Computed values

r2SCAN on r2SCAN+rVV10 geometries gives reacted benzaldehyde (inserted into a surface Si-N bond) on a-Si₃N₄ surface at coverages of 4.3 nm⁻² for NH₂ and 4.3 nm⁻² for NH (surface concentration Γ = 0.86 nm⁻²) (remark: one small patch, and a learned potential made the glass; the surface is metastable, as it has a lower form; other products may be lower) an adsorbate-induced vacuum level shift relative to the adsorbate-free surface of -0.26 eV.

RPBE//rev-vdW-DF2 predicts that the decomposition of Al(N(CH₃)₂)2F* to Al(N(CH₃)₂)F* and N(CH₃)₂* on the Al/Co-terminated (110) surface of CoAl (remark: this method puts whole depositions too far uphill) has a surface reaction energy ΔE, each adsorbate in its own cell of 0.19 eV.

scalar-relativistic r2SCAN predicts that an isolated pair of neutral S and Tc atoms (lowest electronic state found, relative to the separate atoms) (remark: not checked against measurements; r2SCAN's free Tc atom has a configuration that isn't the lowest in CCSD(T)) has an interaction energy at a separation of 0.9 Å of 171.9 eV, an interaction energy at a separation of 1 Å of 105.0 eV, an interaction energy at a separation of 1.1 Å of 64.70 eV, an interaction energy at a separation of 1.2 Å of 39.72 eV, an interaction energy at a separation of 1.3 Å of 23.82 eV and an interaction energy at a separation of 1.4 Å of 13.18 eV.

HSE06-D3(BJ)//r2SCAN+rVV10 predicts that the reaction Ru(cymene)(chd) → C16H21Ru* + H* (by C-H scission; Ru(cymene)(chd) = (1,3-cyclohexadiene)(p-cymene)ruthenium) on Cu₂O(100) model of the Cu native oxide, with 5.6 bridging OH sites per nm² (1.43 nm² supercell) (remark: r2SCAN+rVV10 missed its lab check on barriers; a lower path may exist) has an apparent activation energy relative to the separated reactants of 0.29 eV.

harmonic transition-state theory on r2SCAN+rVV10//rev-vdW-DF2 gives the reaction Ru(chd)(CO)3* → Ru(CO)3* + chd* on Ru(0001) precovered with 7.5 NH per nm² (1.59 nm² cell, chd: 1,3-cyclohexadiene) (remark: the same calculation in rev-vdW-DF2 missed its lab check on clean surfaces' barriers; only an estimate, as no saddle converged; may be too fast, as any rise to the separated fragments isn't counted) a log10 of the forward rate coefficient in s⁻¹ at 200 °C of -6.6, a log10 of the forward rate coefficient in s⁻¹ at 300 °C of -2.7, a log10 of the forward rate coefficient in s⁻¹ at 400 °C of 0.0 and a log10 of the reactive sticking coefficient at 300 °C, neglecting site blocking by the layer of 0.0.

rev-vdW-DF2 gives the reaction CH₃CH(C)NCHC* + O* → CH₃C(C)NCHC* + OH* on the Ni(111) surface a d_TS(C-H), breaking bond of 1.36 angstrom, a d_TS(H-O), forming bond of 1.31 angstrom, an absolute value of the transition-state imaginary frequency, frozen slab of 1438 1/cm, a net charge on the adsorbate at the saddle point (Bader partitioning) of -1.42 e and a zero-point energy correction to the forward activation energy of -0.17 eV.

optB88-vdW//rev-vdW-DF2 gives CH₃C(C)C_ads on iridium (111) (remark: the same calculation in rev-vdW-DF2 missed its lab check) an E_f (vs. CH₄(g), H₂(g)) of 4.24 eV.

HSE06 on r2SCAN geometries gives heavily Al-doped 4H-SiC (P6_3mc) with 6.25% substitution on the C sublattice (3.0×10²¹ cm⁻³) (neutral impurity under periodic boundary conditions, hexagonal-layer site surrounded by 4 Si, site-symmetry group 3m, cell held at the undoped r2SCAN lattice, without spin-orbit coupling) (remark: not checked against measurements; another form is close in energy, and other methods may prefer it) a band velocity relative to the undoped band's (corrected for the array's band folding, valence band, at the level that one hole per dopant would reach) of 0.76, a Bloch character retained by the unfolded valence band at the energy to which one hole per dopant would empty it of 64 %, a share of the band on Al (valence band, at the level that one hole per dopant would reach) of 0.2 % and a share of the band on the replaced atom before doping (valence band, at the level that one hole per dopant would reach) of 4.6 %.

r2SCAN+rVV10 gives PhEt adsorbed on α-cristobalite SiO2(101) with 4.9 single silanols per nm² (coverage 0.61 per nm², intact) a Q_Bader(adsorbate), net of 0.05 e and a vacuum-level change caused by the adsorbate of -0.26 eV.

PBEsol gives tetragonal (P42/nmc) Hf0.5Zr0.5O2 with Mo on 12.5% of the cation sites and compensating vacancies on 6.25% of the cation sites (stress-free, one quasi-random Zr14Hf12Mo4O64 cell) (remark: the same calculation in r2SCAN+rVV10 missed its lab check; the tetragonal cell is distorted, and is tetragonal only on average) a ΔE vs. Pca2_1 of -24.7 meV per formula unit.

HSE06 ΔSCF on r2SCAN+rVV10 geometries gives a Si atom (bonded to 2 H) of gaseous silylene (SiH2) (single molecule in vacuum) a Si 2p3/2 binding energy (referenced to the vacuum level, calibrated to one measured line) of 108.31 eV and a Si 2p3/2 BE shift from Si with 4 bonded H neighbors in SiH₄ vapor of 1.21 eV.

PBE0-D3(BJ)//ωB97X-D3(BJ) predicts that the complex of MoH(O)₂I with AlH₂I formed when MoO₂I₂ and AlH₃ exchange ligands in the gas phase (spin singlet) (remark: not checked against measurements) has an enthalpy at 298 K with respect to the infinitely separated reactants of -158.5 kJ/mol.

r2SCAN+rVV10 gives the etch step CHF3(g) → CHF2 (on 1 Rh) + F (on 1 Rh) (CHF3 breaking its C-F bond) on clean Rh(111) slab (0.99 nm² surface cell) (remark: not checked against measurements; r2SCAN+rVV10's magnetism here may be an artefact) an adsorption energy before reaction (negative if bound) of -0.30 eV and an E(product) − E(separated reactants) of -0.35 eV.

scalar-relativistic PBE0 predicts that an isolated neutral He–Zr atom pair (energies in the center-of-mass system, collision at zero impact parameter, lowest state found) (remark: not checked against measurements) has a minimum approach distance at an energy of 1000 eV of 0.2558 angstrom and a minimum approach distance at an energy of 3000 eV of 0.1445 angstrom.

r2SCAN ΔSCF on r2SCAN+rVV10 geometries gives an S atom (bonded to H and C, and to Si of the surface) of intact adsorbed EtSH on bare Si(100) in the p(2×2) buckled-dimer reconstruction (surface concentration Γ = 0.85 nm⁻²) (remark: its lab check passed, but had no case like this; at best metastable, as a reacted form is lower) a S 2p3/2 core-level binding energy (CLBE, from the surface's pre-adsorption vacuum level, aligned to one measured peak) of 169.25 eV.

harmonic transition-state theory on optB88-vdW//rev-vdW-DF2 gives cleavage of hydrogen from surface-bound SiHI₂, with SiI₂ and H both staying adsorbed, on tetragonal MoSi₂(112) terminated by silicon (remark: the same calculation in rev-vdW-DF2 missed its lab check on barriers; a pose with a barely broken bond is lower) a log10 of the backward rate constant in site⁻¹ s⁻¹ at 300 °C and unit coverages of 5.3.

rev-vdW-DF2 gives substitutional Ti at the Co site 0.9 Å below the Co/Si-terminated CoSi(100) surface a signed vertical distance of Ti above the clean slab's top atoms of -0.46 angstrom, a displacement Δr of Ti from its nominal lattice site of 0.46 angstrom, a d_min(Ti–Si) of 2.49 angstrom, a d_min(Ti–Co) of 2.64 angstrom, a net charge on titanium (Bader partitioning) of 1.19 e and a max. host atom displacement of 0.52 angstrom.

harmonic transition-state theory on rev-vdW-DF2 predicts that the reaction Al(dmap)Cl* → Al(dmap)* + Cl* on Al/Ni-terminated NiAl(110) (dmap: 1-dimethylamino-2-propoxide) (remark: this method missed its lab check on barriers; a lower minimum than the products' lies just after the saddle) has a log10 of the backward rate constant in site⁻¹ s⁻¹ at 300 °C and unit coverages of 13.1.

r2SCAN predicts that interstitial O at the (10-12) twin boundary in WC-type TaN (one solute atom per 0.69 nm²) (remark: not checked against measurements) has an energy of the solute at its most stable segregation site minus that at an interstitial site in bulk TaN of -3.31 eV.

HSE06 (relaxed in HSE06) predicts that oxygen vacancy in 5:1:3 amorphous In-Ga-Zn oxide (In:Ga:Zn cation ratio) (remark: a learned potential made the glass; not checked against measurements; the RPA puts such levels lower in energy; some of its traps are shallow in r2SCAN, and may ionise in a larger cell) has a σ[ε(+2/0)] over samples, each charge at its lowest-energy site of 0.11 eV.

r2SCAN predicts that polar orthorhombic ZrO₂ containing Ce on 6.25% of the cation sites in a planar arrangement, adjacent cation planes normal to the b axis being filled in turn (stress: 0, cell: Zr₃₀Ce₂O₆₄, polarization switching: homogeneous, path: via tetragonal) (remark: the same calculation in r2SCAN+rVV10 missed its lab check; real films switch at far lower fields) has an intrinsic coercive field from the maximum slope of the switching path, forward of 9.0 MV/cm and an intrinsic E_c from the steepest slope of the path (backward) of 9.0 MV/cm.

r2SCAN+rVV10//rev-vdW-DF2 gives the surface reaction CHCHCHC_ads → CCHCHC_ads + H_ads on TiN(100), N/Ti termination (remark: not checked against measurements) a surface reaction energy ΔE, each adsorbate in its own cell of 1.05 eV.

r2SCAN on HSE06 geometries predicts that the v_In–Zn_In pair in bixbyite In₂O₃ (space group Ia3̄) (charge -1, spin 1/2, on the In site with 6 O at a mean 2.18 Å and the In site with 6 O at a mean 2.19 Å, about C1 symmetry, nucleus: O with 4 In at 2.16 to 2.26 Å, 3.62 Å from the atom with the most spin) has a quadrupolar coupling constant χ of oxygen-17 of -1.11 MHz and a net unpaired spin inside the atomic Voronoi polyhedron of 0.018 electrons.

harmonic transition-state theory on rev-vdW-DF2 predicts that dissociation of adsorbed TiHI₃ into adsorbed TiI₃ and an adsorbed H atom on Al-terminated γ-TiAl(110) (remark: this method missed its lab check on barriers) has a log10 of the forward rate coefficient in s⁻¹ at 200 °C of 9.8, a log10 of the forward rate coefficient in s⁻¹ at 300 °C of 10.3, a log10 of the forward rate coefficient in s⁻¹ at 400 °C of 10.7 and a log10 of the backward rate constant in site⁻¹ s⁻¹ at 300 °C and unit coverages of 9.0.

LAK + Boltzmann transport with a constant mean free path gives orthorhombic YOsB₄ (space group Pbam) (r2SCAN-optimized geometry with lattice parameters c < a < b) (remark: the same calculation in r2SCAN missed its lab check) an initial slope dρ_H/dB of the ordinary Hall resistivity for B ∥ a at 295 K (negative if electron-like) of -8.46 ×10⁻¹⁰ m³/C, a weak-field ordinary Hall coefficient at 295 K with the magnetic field along the b axis of -9.57 ×10⁻¹⁰ m³/C, a low-field ordinary Hall coefficient R_H at 295 K for B ∥ c of -8.72 ×10⁻¹⁰ m³/C and an ordinary R_H at 295 K (low-field limit, directional average, negative if electron-like) of -8.92 ×10⁻¹⁰ m³/C.

r2SCAN gives Ca-Ti co-doped wurtzite AlN with 16.7% Ca and 16.7% Ti on the cation sites ((0001) layer biaxially strained by 0%, one quasi-random Al₃₂Ca₈Ti₈N₄₈ structure, one polar domain) (remark: the same calculation in r2SCAN+rVV10 missed its lab check) an out-of-plane d33,f of a substrate-clamped film of 5.67 pm/V.

r2SCAN+rVV10 on rescaled r2SCAN geometries predicts that H trapped at a vacancy of B in TaB2 (space group P6/mmm) (remark: not checked against measurements; the real crystal is probably full of vacancies, unlike this ideal one) has a log10 of the vacancy concentration per host atom required to trap 50% of the H at 100 °C of -22.2, a log10 of the vacancy concentration per host atom required to trap 50% of the H at 400 °C of -12.4 and a log10 of the vacancy concentration per host atom required to trap 50% of the H at 800 °C of -7.9.

scalar-relativistic r2SCAN predicts that an isolated neutral S–I atom pair (lowest-energy state found, with respect to the isolated atoms) (remark: not checked against measurements) has an interaction energy at a separation of 2 Å of -1.346 eV and an interaction energy at a separation of 2.2 Å of -2.462 eV.

rev-vdW-DF2 gives COOH/IrAl(110) with mixed Al/Ir termination (remark: this method missed its lab check) an E_f [H₂O(g)/CH₄(g)/H₂(g) reference] of 0.81 eV.

r2SCAN+rVV10 gives a free-standing (100) slab of tetragonal (P42/nmc) HfO₂ with 8 cation layers (indexed with a = 3.6 Å, b = 3.6 Å, c = 5.2 Å, clean slab biaxially strained by +3%) (remark: not checked against measurements; the film left that phase as it relaxed, and what it became depends on the search; the k-mesh can miss a band edge) a two-surface average ionization energy (IE) of 6.13 eV, an E_ea averaged over the two sides of 1.71 eV and a calculated band-gap energy (counting any surface states) of 4.42 eV.

B2GP-PLYP-D3(BJ)//ωB97X-D3(BJ) gives the gas-phase dissociation GaMe2(NSi2H6) → GaMe2 + NSi2H6 (remark: not checked against measurements) a bond dissociation energy at 0 K of 4.43 eV.

PBE0-D3(BJ)//ωB97X-D3(BJ) predicts that the negative-ion formation pathway Si(SiCl₃) + e⁻ → SiCl₃⁻ + Si in the gas phase (remark: not checked against measurements) has a thermodynamic threshold (T = 0 K) of 0.01 eV.